Simulation summary

DFT-HSE06 run on BaMgAu2Ga (I-4m2), Cd substituting for Au, 1 in 10 (remark: doubtful: it includes the strain energy of another functional's geometry) finished: ΔE_sub = 0.92 eV
DFT-HSE06 run on NiHfSc (Pnma), (001) slab, 15.3 Å thick film (remark: doubtful: it includes the strain energy of another functional's geometry) finished: surface formation energy = 1.86 J m⁻²
DFT-HSE06 run on CuLi2O2 (C2/m) (remark: doubtful) finished: calculated widest gap in the density of states around EF = 2.937 eV
DFT-HSE06 run on Cs2Se2O5 (P1), neutral missing Cs atom (7-fold site), 27-atom cell, chemical potentials of the pure elements (remark: doubtful: it includes the strain energy of another functional's geometry) finished: defect formation enthalpy ΔHf = 5.10 eV
SG4 run on Hf5CuPb3 (P63/mcm), Sb substituting for Pb, 1 in 12 finished: density of states N(E) averaged over approximately EF ± 0.4 eV = 0.714 states/eV per atom
DFT-r2SCAN run on Cu3Mg2P (P63/mmc), Au-on-Mg substitution, 1 in every 12 substituted finished: a-axis lattice constant = 4.983 Å, c-axis lattice parameter = 7.713 Å, average distance from the dopant site to its 16 nearest neighbors = 2.904 Å, lattice volume change on a per-atom basis = -0.032 %
DFT-HSE06 run on CaInN, (100) film, about 11 Å thick (on the ordered crystal's own axes), with Ag for the outermost In finished: WF = 3.50 eV
rev-vdW-DF2 run on V5Nb5Ta2 (P2/m) finished: density of states N(E) averaged over approximately EF ± 0.4 eV = 1.520 states/eV per atom
PBEsol+DMFT run on NiIr3La2P4 (P-4m2), neutral missing La atom, 40-atom supercell finished: highest long-lived on-site d-electron moment in the paramagnetic (PM) phase = 0.096 Bohr magnetons, max. d-shell μ_inst = 1.014 Bohr magnetons
DFT-HSE06 run on Ta2ScK3O9 (P-3m1), W-on-Ta substitution, 16.7% W doping finished: density of states N(E) averaged over approximately EF ± 0.4 eV = 0.410 states/eV per atom
PET-OMAD-S (machine-learned potential) run on Ga2Nb2Hf (P4/mbm) finished: arithmetic mean of the Voigt and Reuss shear moduli = 85.10 GPa, VRH Young's modulus = 212.6 GPa, C11 = 256.1 GPa, C12 = 84.89 GPa, C13 = 92.72 GPa, C33 = 219.3 GPa
SG4 run on Sc6PAs5 (C2/m), (010) slab, 17.1 Å thick film finished: density of states N(E) averaged over approximately EF ± 0.2 eV = 0.200 states/eV per atom
r2SCAN+D3(BJ)-ATM run on Cd5SSe4 (I-4) (remark: doubtful: it includes the strain energy of another functional's geometry) finished: formation energy from the elements = -0.76 eV atom⁻¹
SevenNet-0 (machine-learned potential) run on SrMgPdSi2 (I-4m2) finished: incompressibility = 72 GPa
DFT-r2SCAN run on Hf5CN4 (I4/mmm), (110) slab, 9.0 Å thick film finished: WF = 2.15 eV
DFT-PBEsol run on VNbNaScO7 (P1) (remark: doubtful) finished: effective mass of electrons = 3.48 mₑ